Calculated properties

gaseous Hf(NH2)2, name: diamidohafnium by r2SCAN-D4//ωB97X-D3(BJ) (remark: not checked against measurements; the spin-orbit correction may lower a closed shell slightly too much; more diffuse functions might bind the anion more) → adiabatic electron affinity 0.43 eV
gaseous CH3SiCl2SiCl2CH2 by ωB97M-V//ωB97X-D3(BJ) (remark: not checked against measurements) → adiabatic electron affinity 2.31 eV
gaseous Mo(Me-amd)2, name: bis(N,N'-dimethylacetamidinato)molybdenum by PBE0-D3(BJ)//ωB97X-D3(BJ) (remark: not checked against measurements; the ion is at best metastable) → adiabatic electron affinity (AEA) for forming the rearranged anion -0.69 eV, anion vertical detachment energy (after anion rearrangement) 1.16 eV
gaseous SiH(PH3), name: hydrido(phosphine)silicon by ωB97M-V//ωB97X-D3(BJ) (remark: not checked against measurements) → adiabatic electron affinity 0.66 eV
gaseous WBr, name: tungsten monobromide by B2GP-PLYP-D3(BJ)//ωB97X-D3(BJ) (remark: not checked against measurements; includes a large, rough spin-orbit shift; a ground state's spin is unsure) → adiabatic electron affinity 1.59 eV, VDE (anion) 1.66 eV
gaseous Ni(NMe2), name: (dimethylamido)nickel by ωB97M-V//ωB97X-D3(BJ) (remark: not checked against measurements; a ground state's spin is unsure) → adiabatic electron affinity 0.78 eV, VDE (anion) 0.86 eV
gaseous MoO(OiPr), name: isopropoxooxomolybdenum by ωB97M-V//ωB97X-D3(BJ) (remark: not checked against measurements) → adiabatic electron affinity 1.05 eV
gaseous IrBr, name: iridium monobromide by B2GP-PLYP-D3(BJ)//ωB97X-D3(BJ) (remark: not checked against measurements; includes a large, rough spin-orbit shift; a ground state's spin is unsure) → adiabatic electron affinity 1.94 eV, VDE (anion) 2.11 eV